- Fe3MnB2 (Fmm2, No. 42): HSE06 density of states within about 0.4 eV of the Fermi energy 0.321 states/eV per atom, spin polarization ratio near the Fermi energy -25.91 %, highest spin moment of any atom 3.302 Bohr magnetons